Computed values

Ag2HgGeSeS3 (Cm) by r²SCAN+rVV10 -> net magnetic moment μ 0.00 μB per atom
Ag5ScF8 (#5) by r2SCAN -> net magnetic moment μ 0.00 μB per atom
HfTa2C3 (#71) by r2SCAN -> net magnetic moment μ 0.00 μB per atom
AuCrTe2 (#160) by r2SCAN (remark: the magnetic order is undecided) -> net magnetic moment μ 0.00 μB per atom
barium monoferrite (BaFe2O4) (#36) by r2SCAN -> net magnetic moment μ 0.00 μB per atom
Pr4Ni3Ga (#25) by r2SCAN (remark: 4f moments left out) -> net magnetic moment μ 0.00 μB per atom
TbNi2Ir3 (#191) by r2SCAN (remark: 4f moments left out) -> net magnetic moment μ 0.00 μB per atom
Mn3Nb6O11 (#164) by r²SCAN+U (remark: the magnetic order is undecided) -> net magnetic moment μ 0.00 μB per atom